Computed values

Ru2Al3 [I4/mmm], F migration by the interstitial mechanism by PBEsol on rescaled r2SCAN geometries (remark: not checked against measurements; the barrier differs much at the rougher settings that chose the path) → energy barrier to diffusion parallel to the (001) plane uncorrected for zero-point vibrations 0.57 eV, Em in the (001) plane (incl. r2SCAN ZPE) 0.57 eV
TiAl₃ (titanium trialuminide) [I4/mmm], Oᵢ migration by r²SCAN (remark: not checked against measurements) → energy barrier to diffusion parallel to the (001) plane uncorrected for zero-point vibrations 0.31 eV, ZPE-corrected diffusion barrier in the (001) plane 0.31 eV
Ti₂AlC [P6₃/mmc], Oᵢ migration by RPBE on rescaled r2SCAN geometries (remark: not checked against measurements; reaching this path from the most stable site may cost more) → energy barrier to diffusion parallel to the (001) plane uncorrected for zero-point vibrations 1.22 eV, Em in the (001) plane (incl. r2SCAN ZPE) 1.21 eV